First-principles data

Calculations on Cl substituting for Sc at the Σ5 (310)[001] symmetric tilt grain boundary in L12 Al₃Sc (1.89 solute atoms/nm²) with PBEsol + Landauer transport (remark: the same calculation in r2SCAN missed its lab check on pure metals' clean boundaries; may not be converged) yield a ΔRA relative to the clean boundary of 0.3 fΩ m², an area-specific resistance of 2.06 fΩ m², a mean electron reflection probability of 54.5 % and a specific Landauer conductance (per unit area) of 0.2642 ×10¹⁵ S/m².
Calculations on C at the Σ11 (332)[1-10] symmetric tilt grain boundary in fcc Cu (interstitial, 3.34 solute atoms per nm²) with r2SCAN + Landauer transport (remark: this method missed its lab check on pure metals' clean boundaries; may not be converged) yield a ΔRA relative to the clean boundary of 0.188 fΩ m², an area-specific resistance of 0.371 fΩ m², a mean electron reflection probability of 29.4 % and a specific Landauer conductance (per unit area) of 0.7926 ×10¹⁵ S/m².
Calculations on the P-doped (112̄3)[11̄00] symmetric tilt grain boundary in hcp Ru (replacing Ru, 3.63 solute atoms per nm²) with r2SCAN + Landauer transport (remark: this method missed its lab check on pure metals' clean boundaries; the solute changed the boundary's structure; may not be converged) yield a ΔRA relative to the clean boundary of 0.21 fΩ m², an area-specific resistance of 0.860 fΩ m², a mean electron reflection probability of 59.9 % and a specific Landauer conductance (per unit area) of 0.6973 ×10¹⁵ S/m².
Calculations on Co substituting for Al at the Σ3 (112)[11̄0] symmetric tilt grain boundary in CsCl-type NiAl (2.49 solute atoms/nm²) with PBEsol + Landauer transport (remark: the same calculation in r2SCAN missed its lab check on pure metals' clean boundaries; the functionals differ widely on the added resistance; what a magnetic solute adds depends strongly on the functional; may not be converged) yield a ΔRA relative to the clean boundary of 0.197 fΩ m², an area-specific resistance of 0.478 fΩ m², a mean electron reflection probability of 33.4 % and a specific Landauer conductance (per unit area) of 0.6992 ×10¹⁵ S/m².